When Ga substituting for Al (site 3 of 4) in TiNi2Al5 (P2/m) (1 in 20) is calculated with DFT (r2SCAN), the density of states within about 0.4 eV of the Fermi level is 0.551 states/eV per atom.

When a Mg substitutional on Sc in Sc2Mn3Al (R-3m) (1 in 8) is calculated with DFT (LDA), the density of states within about 0.4 eV of the Fermi level is 1.053 states/eV per atom.

When the neutral Sc vacancy in ScRhPt2 (P4/mmm) (32-atom cell) is calculated with DFT (PBEsol), the density of states within about 0.4 eV of the Fermi level is 0.853 states/eV per atom.

When an Al substitutional on Cr in AlB2-type CrB2 (12.5% Al) is calculated with optPBE-vdW, the density of states within about 0.4 eV of the Fermi level is 0.578 states/eV per atom, the spin polarisation near the Fermi level is 37.77 %, the net spin moment of the cell is 8.799 μB and the largest spin moment on one atom is 1.481 μB.

When Mg5HfAu6 (P-1) is calculated with DFT (r2SCAN), the density of states within about 0.4 eV of the Fermi level is 0.349 states/eV per atom.

When Ge substituting for Ga in ScRu2Ga2 (P4/mbm) (1 in 12) is calculated with N12, the density of states within about 0.4 eV of the Fermi level is 0.466 states/eV per atom.

When a neutral Hf self-interstitial in HfNbNiSi2 (C2/m) (30-atom cell) is calculated with OFR2, the density of states within about 0.4 eV of the Fermi level is 0.452 states/eV per atom.

We ran DFT (PBEsol) on Ti substituting for Hf in MgHfZrPd (P4mm) (1 in 8) and found that its density of states within about 0.4 eV of the Fermi level is 0.604 states/eV per atom.

We ran r²SCAN+SOC on a neutral Ir self-interstitial in Ba4Sr5Ir (I4/mmm) (30-atom cell) and found that its density of states within about 0.4 eV of the Fermi level is 1.025 states/eV per atom.

We ran hybrid DFT (HSE06) on the neutral La vacancy in BaLaMn2S5 (P4/mmm) (36-atom cell) (remark: not the ground state) and found that its density of states within about 0.4 eV of the Fermi level is 0.211 states/eV per atom, its spin polarisation near the Fermi level is 79.70 %, its net spin moment of the cell is 33.06 μB and its largest spin moment on one atom is 4.102 μB.

We ran DFT (r2SCAN) on MnNi5Sb (P4/mmm) and found that its density of states within about 0.4 eV of the Fermi level is 0.614 states/eV per atom, its spin polarisation near the Fermi level is -10.71 % and its largest spin moment on one atom is 3.683 μB.

We ran N12 on Sn3Si4C3 (Cm) and found that its density of states within about 0.4 eV of the Fermi level is 0.198 states/eV per atom.